First-principles data

According to r²SCAN, In₇Ni₂La₃ [Cmmm] has an imaginary part of the interband dielectric function at 3 eV of 10 and an imaginary part of the interband dielectric function at 5 eV of 8.4.

According to r²SCAN, CrRh₂Ge [Fm3̄m] has an imaginary part of the interband dielectric function at 3 eV of 13 and an imaginary part of the interband dielectric function at 5 eV of 14.

At the r²SCAN level, Cu₂MgCa₅ [Immm] shows an imaginary part of the interband dielectric function at 0.5 eV of 110, an imaginary part of the interband dielectric function at 0.75 eV of 48, an imaginary part of the interband dielectric function at 1 eV of 29, an imaginary part of the interband dielectric function at 1.25 eV of 21, an imaginary part of the interband dielectric function at 1.5 eV of 12 and an imaginary part of the interband dielectric function at 2 eV of 6.5.

At the r²SCAN level, Au₄Pd₂Hf [C2/m] shows an imaginary part of the interband dielectric function at 3 eV of 15 and an imaginary part of the interband dielectric function at 5 eV of 7.6.

At the r²SCAN level, Ga₂RhNiSr [I4̄m2] shows an imaginary part of the interband dielectric function at 0.5 eV of 50, an imaginary part of the interband dielectric function at 0.75 eV of 40, an imaginary part of the interband dielectric function at 1 eV of 26, an imaginary part of the interband dielectric function at 1.25 eV of 25, an imaginary part of the interband dielectric function at 1.5 eV of 26 and an imaginary part of the interband dielectric function at 2 eV of 16.

At the r²SCAN level, AgZr₂Mg₂ [I4/mmm] shows an imaginary part of the interband dielectric function at 3 eV of 12 and an imaginary part of the interband dielectric function at 5 eV of 5.9.

According to r²SCAN, Au₅AgCu₄ [P4/mmm] has an imaginary part of the interband dielectric function at 0.5 eV of 22, an imaginary part of the interband dielectric function at 0.75 eV of 14, an imaginary part of the interband dielectric function at 1 eV of 7.1, an imaginary part of the interband dielectric function at 1.25 eV of 3.3, an imaginary part of the interband dielectric function at 1.5 eV of 2.0 and an imaginary part of the interband dielectric function at 2 eV of 5.7.

At the r²SCAN level, In₅Y [Cmmm] shows an imaginary part of the interband dielectric function at 3 eV of 12 and an imaginary part of the interband dielectric function at 5 eV of 3.5.

At the r²SCAN level, Ni₂MnCr [I4̄m2] shows an imaginary part of the interband dielectric function at 0.5 eV of 36, an imaginary part of the interband dielectric function at 0.75 eV of 37, an imaginary part of the interband dielectric function at 1 eV of 33, an imaginary part of the interband dielectric function at 1.25 eV of 28, an imaginary part of the interband dielectric function at 1.5 eV of 27 and an imaginary part of the interband dielectric function at 2 eV of 32.

According to r²SCAN, PtAuGa2 [C2/m] has an imaginary part of the interband dielectric function at 3 eV of 10 and an imaginary part of the interband dielectric function at 5 eV of 7.4.

At the r²SCAN level, W2CoRh [I4/mmm] shows an imaginary part of the interband dielectric function at 3 eV of 24 and an imaginary part of the interband dielectric function at 5 eV of 13.

At the r²SCAN level, Al₃Ca₂Si [R3̄m] shows an imaginary part of the interband dielectric function at 3 eV of 14 and an imaginary part of the interband dielectric function at 5 eV of 5.9.